Simulation summary

v2-sregTM gives NbWMo2Se8 (Cm) an average DOS within approximately ±0.4 eV of the Fermi level of 0.327 states/eV per atom.
LAK predicts that Sn3Ge5Si4 (Pm, monoclinic) has an average DOS within approximately ±0.4 eV of the Fermi level of 0.031 states/eV per atom.
DFT (r2SCAN) gives Co4Ga3Ge (cobalt gallium germanide) (R3, rhombohedral) an average DOS within approximately ±0.4 eV of the Fermi level of 0.656 states/eV per atom, a spin polarization around the Fermi energy of -53.51 % and a largest on-site spin moment of 0.995 μB.
DFT-PBEsol gives a neutral silicon antisite on the gold site (SiAu) (site 1 of 3) in La2Au4Al3Si (lanthanum gold aluminum silicide) (P-4m2, tetragonal) (supercell size: 30 atoms) an average DOS within approximately ±0.4 eV of the Fermi level of 0.438 states/eV per atom.
TASK predicts that MgCd3Ir4Rh4Al4 (P-43m) (remark: doubtful) has an average DOS within approximately ±0.4 eV of the Fermi level of 0.314 states/eV per atom.
DFT-PBEsol gives a neutral Cl vacancy (site 2 of 2) in Cs2IrFCl5 (I4mm) (36-atom cell) an average DOS within approximately ±0.4 eV of the Fermi level of 0.648 states/eV per atom, a spin polarization around the Fermi energy of -30.49 %, a net magnetic moment of the simulation cell (spin only) of 2.997 μB and a largest on-site spin moment of 0.433 μB.
v2-sregTM predicts that NaRhF6 (sodium rhodium fluoride) (Fm-3m, cubic) (remark: doubtful: the average over energy may be far from the value at the Fermi level itself, and can even change the other way) has an average DOS within approximately ±0.4 eV of the Fermi level of 0.512 states/eV per atom.
r²SCAN+SOC predicts that RhPt8Pd2 (C2/m) has an average DOS within approximately ±0.4 eV of the Fermi level of 1.422 states/eV per atom.
DFT (r2SCAN) predicts that HfSb2 (hafnium diantimonide) (P4/nmm, tetragonal) (remark: doubtful) has an average DOS within approximately ±0.4 eV of the Fermi level of 0.332 states/eV per atom.
DFT (r2SCAN) predicts that a platinum dopant on a cobalt site (PtCo) in Co-Ni-Al compound CoNi3Al4 (C2/m, monoclinic) (on 1 of 4 sublattice sites) has an average DOS within approximately ±0.4 eV of the Fermi level of 0.388 states/eV per atom, a spin polarization around the Fermi energy of -10.61 %, a net magnetic moment of the simulation cell (spin only) of 3.98 μB and a largest on-site spin moment of 1.147 μB.
OFR2 predicts that a neutral iron antisite on the rhodium site (FeRh) in Nb-Fe-Rh compound Nb6FeRh (Pm-3, cubic) (supercell size: 32 atoms) has an average DOS within approximately ±0.4 eV of the Fermi level of 0.839 states/eV per atom.
MS0 predicts that Pd substituting for Ni (site 2 of 2) in TiNi3Si8 (R-3m) (1 in 12) has an average DOS within approximately ±0.4 eV of the Fermi level of 0.364 states/eV per atom.
rev-vdW-DF2 gives a neutral O interstitial in HfRh6Ga (P4/mmm) (32-atom cell) an average DOS within approximately ±0.4 eV of the Fermi level of 0.802 states/eV per atom.
DFT-PBEsol gives a neutral platinum monovacancy (VPt) (site 3 of 4) in Hf-Ti-Pt compound Hf2TiPt9 (P4/mmm, tetragonal) (supercell size: 24 atoms) an average DOS within approximately ±0.4 eV of the Fermi level of 0.439 states/eV per atom.
r²SCAN+SOC predicts that a scandium dopant on a titanium site (Sc_Ti) in Ti-V-W compound TiV5W2 (I4/mmm, tetragonal) (on 1 of 4 sublattice sites) has an average DOS within approximately ±0.4 eV of the Fermi level of 1.353 states/eV per atom.
rVV10 gives a neutral tellurium monovacancy (VTe) (site 1 of 3) in Mo2Re2S5Te3 (Pm, monoclinic) (supercell size: 48 atoms) (remark: doubtful: the cells may differ in a second way, such as a distortion that only some of them made, so their differences needn't come from the stated change) an average DOS within approximately ±0.4 eV of the Fermi level of 0.437 states/eV per atom.
WC gives a manganese dopant on a copper site (MnCu) (site 1 of 4) in ζ-Cu10Sn3 (P63/m, hexagonal) (on 1 of 20 sublattice sites) an average DOS within approximately ±0.4 eV of the Fermi level of 0.267 states/eV per atom, a spin polarization around the Fermi energy of -15.56 %, a net magnetic moment of the simulation cell (spin only) of 4.013 μB and a largest on-site spin moment of 3.728 μB.
DFT-PBEsol gives a neutral hafnium monovacancy (VHf) in a sheet of Hf2ZrTiTe8 (hafnium zirconium titanium telluride) (supercell size: 36 atoms) an average DOS within approximately ±0.4 eV of the Fermi level of 0.426 states/eV per atom.
HSE03 gives Ta4Cr3C7 (tantalum chromium carbide) (R3, rhombohedral) an average DOS within approximately ±0.4 eV of the Fermi level of 0.134 states/eV per atom, a spin polarization around the Fermi energy of -36.78 % and a largest on-site spin moment of 2.542 μB.
DFT-PBEsol predicts that Mg6La2Si3 (magnesium lanthanum silicide) (P31m, trigonal) has an average DOS within approximately ±0.4 eV of the Fermi level of 0.234 states/eV per atom.
DFT (r2SCAN) predicts that a neutral gold antisite on the silver site (AuAg) in Mn-Au-Ag compound MnAu9Ag2 (P4/mmm, tetragonal) (supercell size: 24 atoms) (remark: not the ground state) has an average DOS within approximately ±0.4 eV of the Fermi level of 0.309 states/eV per atom, a spin polarization around the Fermi energy of -11.25 %, a net magnetic moment of the simulation cell (spin only) of 9.28 μB and a largest on-site spin moment of 4.471 μB.
DFT (r2SCAN) predicts that a cadmium dopant on a magnesium site (CdMg) in Ca-Mg-Sn compound CaMgSn (Pnma, orthorhombic) (Cd doping level: 12.5%) has an average DOS within approximately ±0.4 eV of the Fermi level of 0.125 states/eV per atom.
DFT-PBEsol predicts that the Ni-Al compound Ni3Al2 (Fdd2, orthorhombic) has an average DOS within approximately ±0.4 eV of the Fermi level of 0.628 states/eV per atom.
DFT-PBEsol predicts that the La-Ir-Cu compound LaIrCu (C2/m, monoclinic) has an average DOS within approximately ±0.4 eV of the Fermi level of 0.545 states/eV per atom.